First-principles data

crystal & symmetry & case & method & result \\
\hline
ZnBa2Ge & Fm-3m, No. 225 & - & PBEsol+SOC & lowest q = 0 optical phonon frequency ν_opt (minus sign if imaginary) 69.64 1/cm \\
ZnHgMgSe3 & P3m1, No. 156 & -2% biaxial strain in the (11-20) plane & r2SCAN & V/N 25.6 A^3/atom \\
Ir2TaMg & Pmmm, No. 47 & - & PBEsol & bulk modulus K 206 GPa \\
GaAlIn2P3As & Cm, No. 8 & - & r2SCAN & a-axis lattice constant 8.102 Å; b-axis lattice constant 8.075 Å; unit cell dimension c 5.758 Å; D_calc 4.356 g/cc; nearest-neighbor distance averaged over all atoms 2.440 Å; β (conventional cell) 90.00 ° \\